{"formula": "Bi₅Sb₇(010) surface", "sg": "Cm, monoclinic", "case": "slab thickness = 6.6 Å", "xc": "DFT-HSE06", "ionization potential [eV]": 4.72}
{"formula": "BaAu₂SnSe₂S₂", "sg": "C2, monoclinic", "xc": "PET-OMat-S (machine-learned potential)", "volume [Å³/atom]": 29.3}
{"formula": "Co₃GaAl₃", "sg": "R3̄m, rhombohedral", "case": "neutral gallium antisite on the cobalt site (GaCo), supercell of 28 atoms", "xc": "DFT-r2SCAN", "density of states within about 0.4 eV of the Fermi level [states/eV per atom]": 0.412, "spin polarisation near the Fermi level [%]": 10.36, "net spin moment of the cell [μB]": 4.564, "largest spin moment on one atom [μB]": 0.511}
{"formula": "ZrSnS₂Te₂", "sg": "P3m1, trigonal", "xc": "HSE06+D3(BJ)", "density of states within about 0.4 eV of the Fermi level [states/eV per atom]": 0.220}
{"formula": "HfTiS₂Se₂", "sg": "C2/m, monoclinic", "case": "nitrogen incorporated on the sulfur sublattice (NS), 1 out of 12", "xc": "rVV10", "density of states within about 0.4 eV of the Fermi level [states/eV per atom]": 0.194}
{"formula": "Sc₂BiO(100) surface", "sg": "P4/nmm, tetragonal", "case": "slab thickness = 10.5 Å", "xc": "DFT-PBEsol", "computed band gap [eV]": 0.00}
{"formula": "Sr₂RuZnO₆", "sg": "C2/m, monoclinic", "case": "sodium incorporated on the strontium sublattice (NaSr), 1 out of 8", "xc": "DFT-HSE06", "net spin moment of the cell [μB]": 7, "largest spin moment on one atom [μB]": 1.157}
{"formula": "TiCo₂NiSi₂(100) surface", "sg": "Pmn2₁, orthorhombic", "case": "slab thickness = 5.4 Å", "xc": "HISS", "work function [eV]": 4.62}
{"formula": "Mg₃YPd₄", "sg": "P4/mmm, tetragonal", "xc": "DFT-r2SCAN", "density of states within about 0.4 eV of the Fermi level [states/eV per atom]": 0.377}
{"formula": "Zr3Ti2N5", "sg": "Immm", "case": "(010) surface, 8.9 Å film", "xc": "r²SCAN+D3(BJ)+SOC", "density of states within about 0.2 eV of the Fermi level [states/eV per atom]": 0.475}
{"formula": "TaNi₉Zn₂", "sg": "P4/mmm, tetragonal", "case": "gallium incorporated on the zinc sublattice (GaZn), 1 out of 8", "xc": "SOGGA", "remark": "doubtful: it includes the strain energy of another functional's geometry", "substitution energy [eV]": -0.91}
{"formula": "HfCoNiGa", "sg": "F4̄3m, cubic", "case": "mercury incorporated on the gallium sublattice (HgGa), 1 out of 8", "xc": "TM", "density of states within about 0.4 eV of the Fermi level [states/eV per atom]": 0.501, "spin polarisation near the Fermi level [%]": -4.68, "net spin moment of the cell [μB]": 13.88, "largest spin moment on one atom [μB]": 1.266}